{"compound": "reactant complex of the gas-phase oxidative addition Ir(C2H4)(acac) + SiH2Cl2 → IrH(SiHCl2)(C2H4)(acac)", "system": "singlet; acac: acetylacetonate", "method": "r2SCAN-D4//ωB97X-D3(BJ)", "remark": "not checked against measurements", "enthalpy change from the free reactants at 298 K [kJ mol⁻¹]": -200.7}
{"compound": "product complex of the gas-phase ligand exchange Ru(acac)2(CO)2 + SiH(CH3)3 → RuH(acac)(CO)2 + Si(CH3)3(OC(CH3)(CHC(CH3)(O)))", "system": "singlet; acac: acetylacetonate", "method": "r2SCAN-D4//ωB97X-D3(BJ)", "remark": "not checked against measurements", "enthalpy change from the free reactants at 298 K [kJ mol⁻¹]": -24.6}
{"compound": "reactant complex of the gas-phase abstraction Rh(EtCp)(CO)2 + NH2 → Rh(cyclo[C(CH2CH2)CHCHCHCH])(CO)2 + NH3", "system": "spin multiplicity 2", "method": "ωB97M-V//ωB97X-D3(BJ)", "remark": "not checked against measurements", "enthalpy change from the free reactants at 298 K [kJ mol⁻¹]": -10.2}
{"compound": "product complex of the gas-phase ligand exchange MoH2Cp2 + TiCl4 → MoHCp2Cl + TiHCl3", "system": "spin multiplicity 1", "method": "PBE0-D3(BJ)//ωB97X-D3(BJ)", "remark": "not checked against measurements", "enthalpy change from the free reactants at 298 K [kJ mol⁻¹]": 30.4}
{"compound": "reactant complex of the gas-phase addition MoO2(acac)2 + SiH2Cl2 → MoO(SiH2ClO)(acac)2Cl", "system": "singlet; acac: acetylacetonate", "method": "r2SCAN-D4//ωB97X-D3(BJ)", "remark": "not checked against measurements", "enthalpy change from the free reactants at 298 K [kJ mol⁻¹]": -26.1}
{"compound": "intermediate of the gas-phase ligand exchange Ti(N(CH3)2)3Cp + AlH3 → TiH(N(CH3)2)3 + AlH2Cp", "system": "on the singlet surface, new bonds made with the old ones still present", "method": "PW6B95-D3(BJ)//ωB97X-D3(BJ)", "remark": "not checked against measurements", "enthalpy change from the free reactants at 298 K [kJ mol⁻¹]": -24.7}
{"compound": "reactant complex for gas-phase oxidative addition of PH3 to Ru(CO)3 to give RuH(PH2)(CO)3", "system": "spin multiplicity 1", "method": "PW6B95-D3(BJ)//ωB97X-D3(BJ)", "remark": "not checked against measurements", "enthalpy change from the free reactants at 298 K [kJ mol⁻¹]": -150.8}
{"compound": "the reactant complex of the gas-phase ligand exchange SiH2(CH3)(N(CH3)2) + AlH3 → SiH3N(CH3)2 + AlH2(CH3)", "system": "singlet", "method": "PBE0-D3(BJ)//ωB97X-D3(BJ)", "remark": "not checked against measurements", "enthalpy change from the free reactants at 298 K [kJ mol⁻¹]": -120.5}
{"compound": "encounter complex of Co(acac)2 and CH3CH(CH3)OH prior to gas-phase protonolysis of an acac ligand, forming Co(CH3CH(CH3)O)(acac) + Hacac", "system": "quartet; Hacac: acetylacetone (enol), acac: acetylacetonate", "method": "ωB97M-V//ωB97X-D3(BJ)", "remark": "not checked against measurements", "enthalpy change from the free reactants at 298 K [kJ mol⁻¹]": -36.1}
{"compound": "initial complex of SiCl2(CH3)2 with Al(CH3)3 on the gas-phase ligand-exchange pathway to SiCl(CH3)3 + Al(CH3)2Cl", "system": "spin multiplicity 1", "method": "ωB97M-V//ωB97X-D3(BJ)", "remark": "not checked against measurements", "enthalpy change from the free reactants at 298 K [kJ mol⁻¹]": -30.8}
{"compound": "reactant complex of the gas-phase ligand exchange Cu(acac)2 + SiH(CH3)3 → CuH(acac) + Si(CH3)3(OC(CH3)(CHC(CH3)(O)))", "system": "doublet; acac: acetylacetonate", "method": "PBE0-D3(BJ)//ωB97X-D3(BJ)", "remark": "not checked against measurements", "enthalpy change from the free reactants at 298 K [kJ mol⁻¹]": -24.3}
{"compound": "intermediate minimum on the potential energy surface for the gas-phase oxidative addition Pt(CH3)2 + PH3 → PtH(CH3)2(PH2)", "system": "on the singlet surface, new bonds made with the old ones still present", "method": "r2SCAN-D4//ωB97X-D3(BJ)", "remark": "not checked against measurements; strong spin-orbit coupling is left out", "enthalpy change from the free reactants at 298 K [kJ mol⁻¹]": -89.6}
{"compound": "post-reactive complex for TaHF4 + AlH3 → TaH2F3 + AlH2F (ligand exchange, gas phase)", "system": "spin multiplicity 1", "method": "PW6B95-D3(BJ)//ωB97X-D3(BJ)", "remark": "not checked against measurements", "enthalpy change from the free reactants at 298 K [kJ mol⁻¹]": -144.8}
{"compound": "reactant complex of the gas-phase abstraction Cu(acac)2 + O → Cu(CH3C(O)CHC(CH2)O)(acac) + OH", "system": "quartet; acac: acetylacetonate", "method": "PBE0-D3(BJ)//ωB97X-D3(BJ)", "remark": "not checked against measurements", "enthalpy change from the free reactants at 298 K [kJ mol⁻¹]": -10.0}
{"compound": "reactant complex of the gas-phase abstraction Sc(Me-amd)3 + H → Sc(CH3NC(CH2)NCH3)(Me-amd)2 + H2", "system": "doublet; Me-amd: N,N'-dimethylacetamidinate", "method": "PW6B95-D3(BJ)//ωB97X-D3(BJ)", "remark": "not checked against measurements", "enthalpy change from the free reactants at 298 K [kJ mol⁻¹]": -3.6}
{"compound": "intermediate of the gas-phase reaction CoCp2 + Si(OH)3(Si(OH)3) → Co(Si(OH)3)Cp + Si(OH)3(cyclo[CHCHCHCHCH])", "system": "doublet, whose only reacting bonds are the old Co-C and the new Co-Si; second reactant: a molecular model of an oxygen vacancy, which is an Si-Si bond; surface modeled: silica", "method": "PW6B95-D3(BJ)//ωB97X-D3(BJ)", "remark": "not checked against measurements", "enthalpy change from the free reactants at 298 K [kJ mol⁻¹]": 45.6}
{"compound": "product complex of the gas-phase protolysis MoHCp(CO)3 + HCl → MoHCl(CO)3 + CpH", "system": "spin multiplicity 1", "method": "ωB97M-V//ωB97X-D3(BJ)", "remark": "not checked against measurements", "enthalpy change from the free reactants at 298 K [kJ mol⁻¹]": 55.0}
{"compound": "post-reactive complex for TaH3I2 + SiH4 → TaH4I + SiH3I (ligand exchange, gas phase)", "system": "spin multiplicity 1", "method": "PBE0-D3(BJ)//ωB97X-D3(BJ)", "remark": "not checked against measurements", "enthalpy change from the free reactants at 298 K [kJ mol⁻¹]": 23.2}
{"compound": "reactant complex of the gas-phase addition Mo((CH3)3CN)2(N(CH3)2)2 + BH3 → MoH(BH2NC(CH3)3)((CH3)3CN)(N(CH3)2)2", "system": "spin multiplicity 1", "method": "ωB97M-V//ωB97X-D3(BJ)", "remark": "not checked against measurements", "enthalpy change from the free reactants at 298 K [kJ mol⁻¹]": -163.8}
{"compound": "pre-reaction complex for the gas-phase abstraction reaction HfF4 + SiCl3 → HfF3 + SiCl3F", "system": "spin multiplicity 2", "method": "ωB97M-V//ωB97X-D3(BJ)", "remark": "not checked against measurements; strong spin-orbit coupling is left out", "enthalpy change from the free reactants at 298 K [kJ mol⁻¹]": -22.7}
{"compound": "pre-reaction complex of the gas-phase protolysis Hf(OH)Cl3 + H2O → Hf(OH)2Cl2 + HCl", "system": "spin multiplicity 1", "method": "ωB97M-V//ωB97X-D3(BJ)", "remark": "not checked against measurements", "enthalpy change from the free reactants at 298 K [kJ mol⁻¹]": -66.6}
{"compound": "reactant complex of the gas-phase addition MoO2(acac)2 + N2H4 → MoO(NH2NH)(acac)2(OH)", "system": "singlet; acac: acetylacetonate", "method": "ωB97M-V//ωB97X-D3(BJ)", "remark": "not checked against measurements", "enthalpy change from the free reactants at 298 K [kJ mol⁻¹]": -34.2}
{"compound": "product complex of the gas-phase abstraction WH2Cp2 + O → WHCp2 + OH", "system": "on the triplet surface", "method": "PBE0-D3(BJ)//ωB97X-D3(BJ)", "remark": "not checked against measurements; strong spin-orbit coupling is left out", "enthalpy change from the free reactants at 298 K [kJ mol⁻¹]": -337.2}
{"compound": "reactant complex of the gas-phase insertion Si(CH3)3(N(CH3)2) + GeH2 → CH3GeH2Si(CH3)2N(CH3)CH3", "system": "spin multiplicity 1", "method": "ωB97M-V//ωB97X-D3(BJ)", "remark": "not checked against measurements", "enthalpy change from the free reactants at 298 K [kJ mol⁻¹]": -110.7}
{"compound": "the product complex of the gas-phase abstraction ReF6 + CH3 → ReF5 + CH3F", "system": "triplet", "method": "ωB97M-V//ωB97X-D3(BJ) (ωB97X-V for some structures)", "remark": "not checked against measurements; strong spin-orbit coupling is left out", "enthalpy change from the free reactants at 298 K [kJ mol⁻¹]": -176.1}
{"compound": "an intermediate of the gas-phase ligand exchange Co(CH2CHCH2)(CO)3 + AlI3 → CoI(CO)3 + Al(CH2CHCH2)I2", "system": "singlet, with both the old and the new bonds", "method": "PBE0-D3(BJ)//ωB97X-D3(BJ) (ωB97X-V for some structures)", "remark": "not checked against measurements", "enthalpy change from the free reactants at 298 K [kJ mol⁻¹]": -50.8}
{"compound": "post-reactive complex for Pt(CH2CHCH2)2 + Si2H6 → PtH(CH2CHCH2) + CH2CHCH2SiH2SiH3 (ligand exchange, gas phase)", "system": "spin multiplicity 1", "method": "PW6B95-D3(BJ)//ωB97X-D3(BJ)", "remark": "not checked against measurements", "enthalpy change from the free reactants at 298 K [kJ mol⁻¹]": -89.2}
{"compound": "initial complex formed by IrCl3 and SiH2Cl2 en route to Ir(SiHCl2)Cl2 and HCl via gas-phase silylation", "system": "on the triplet surface", "method": "r2SCAN-D4//ωB97X-D3(BJ)", "remark": "not checked against measurements; strong spin-orbit coupling is left out", "enthalpy change from the free reactants at 298 K [kJ mol⁻¹]": -128.2}
{"compound": "intermediate in the insertion ZrF4(g) + SiF2(g) → Zr(SiF3)F3(g)", "system": "on the singlet surface, new bonds made with the old ones still present", "method": "PW6B95-D3(BJ)//ωB97X-D3(BJ)", "remark": "not checked against measurements", "enthalpy change from the free reactants at 298 K [kJ mol⁻¹]": -82.0}
{"compound": "the product complex of the gas-phase protolysis SiF(NH2)3 + NH3 → Si(NH2)4 + HF", "system": "singlet", "method": "PW6B95-D3(BJ)//ωB97X-D3(BJ)", "remark": "not checked against measurements", "enthalpy change from the free reactants at 298 K [kJ mol⁻¹]": 47.3}
{"compound": "intermediate of the gas-phase protolysis PtH(CH3)(cod) + H2 → PtH2(cod) + CH4", "system": "singlet, whose only reacting bonds are the old Pt-C and the new Pt-H; cod: 1,5-cyclooctadiene", "method": "r2SCAN-D4//ωB97X-D3(BJ)", "remark": "not checked against measurements", "enthalpy change from the free reactants at 298 K [kJ mol⁻¹]": 30.0}
{"compound": "product complex of the gas-phase protolysis Sc(Me-amd)Cp2 + HCOOH → Sc(HCOO)Cp2 + HMe-amd", "system": "singlet; HMe-amd: N,N'-dimethylacetamidine, Me-amd: N,N'-dimethylacetamidinate", "method": "r2SCAN-D4//ωB97X-D3(BJ)", "remark": "not checked against measurements", "enthalpy change from the free reactants at 298 K [kJ mol⁻¹]": -119.8}